DFT results

Crystal  Case  Method  Remark  Result
β-Si3N4(0001) surface terminated with 6.0 NH2 and 6.0 NH per nm²  band of the rock of NH2 bonded to Si (3 modes per cell) at the reacting site before the step N-H* + Hf(OMe)4 → N-Hf(OMe)3* + MeOH, cell area 1.5 nm²  r2SCAN+rVV10  such values missed their lab check in r2SCAN+rVV10; less sure, as it couples to atoms that were held  ν̃_harm of the band's lowest-wavenumber component 871 1/cm; highest harmonic frequency in the band 899 1/cm; vibrational wavenumber (harmonic, probing field normal to the surface) 895 1/cm; harmonic IR band position for light polarized parallel to the surface 890 1/cm
Si(110), with one H on each top Si atom  band of the antisymmetric deformation of CH3 bonded to Si (6 modes per cell) at the reacting site after the step Si-H* + SiMe3(NMe2) → Si-SiMe3* + HNMe2, 1.3 nm² cell  r2SCAN+rVV10  the product may have lower forms  ν̃_harm of the band's lowest-wavenumber component 1429 1/cm; highest harmonic frequency in the band 1454 1/cm
SiO2(101) (α-cristobalite, 4.9 single silanols/nm²)  band of the bend of OH bonded to Si (mixed with the Si-O stretch of OH bonded to Si; the 2nd highest in wavenumber of 3 such; 4 modes per cell) at the reacting site after the step Hf-O-H* + ZrCl4 → Hf-O-ZrCl3* + HCl (earlier: HfCl4 binds at O-H and loses Cl as HCl, then H2O replaces the grafted group's Cl with OH, releasing HCl (three times)), cell area 1.6 nm²  r2SCAN+rVV10  such values missed their lab check in r2SCAN+rVV10; the product may have lower forms  ν̃_harm of the band's lowest-wavenumber component 903 1/cm; highest harmonic frequency in the band 954 1/cm
AlN(10-10) passivated with one NH2 group on every outermost Al and one H atom on every outermost N  band of the rock of NH2 bonded to Al (6 modes per cell), cell area 0.9 nm²  r2SCAN+rVV10  -  ν̃_harm of the band's lowest-wavenumber component 731 1/cm; highest harmonic frequency in the band 761 1/cm
OH-terminated α-Al2O3(0001) with 15.3 bridging OH nm⁻²  band of the antisymmetric Mo-F stretch of F bonded to Mo (4 modes per cell) at the reacting site before the step O-MoF5* + H2O → O-MoF4(OH)* + HF (earlier: MoF6 binds at O-H and loses F as HF), cell area 1.4 nm²  r2SCAN+rVV10  such values missed their lab check in r2SCAN+rVV10; less sure, as it couples to atoms that were held  ν̃_harm of the band's lowest-wavenumber component 567 1/cm; highest harmonic frequency in the band 628 1/cm; vibrational wavenumber (harmonic, probing field normal to the surface) 601 1/cm; harmonic IR band position for light polarized parallel to the surface 617 1/cm